Calculated properties

optB88-vdW//rev-vdW-DF2 predicts that the reaction 5/2 Zn(C2H5)2(g) + RuF5(g) → Ru(s) + 5/2 ZnF2(g) + 5/2 C2H4(g) + 5/2 C2H6(g) (remark: this method missed its lab check, putting depositions too far uphill) has a ΔE$_{elec}$ of reaction of -4.94 eV, a reaction free energy at 200 °C with each gas at 1 bar of -7.39 eV, a reaction free energy at 300 °C with each gas at 1 bar of -7.86 eV and a reaction free energy at 400 °C with each gas at 1 bar of -8.33 eV.
HSE06 on r²SCAN geometries predicts that a Zn atom (neighbours O at 1.92, 1.95 and 2.02 Å; nearest metal In at 2.84 Å; 1.87 Å from the defect) at an O vacancy (charge +1; the missing O was bonded to 3 In and 1 Zn; nearest metals In at 1.8 Å, Zn at 1.9 Å, In at 2.5 Å, In at 2.6 Å and Ga at 3.5 Å) in amorphous InGaZnO4 (remark: not checked against measurements; a learned potential made the glass; the isotropic part lacks core polarization; this form is never the stable one in HSE06) has an isotropic HFCC of ⁶⁷Zn of 115 MHz, a smallest-magnitude principal component of the zinc-67 hyperfine interaction of 103 MHz, an intermediate-magnitude principal value of the ⁶⁷Zn hyperfine tensor of 109 MHz and a ⁶⁷Zn hyperfine principal value (largest in magnitude) of 133 MHz.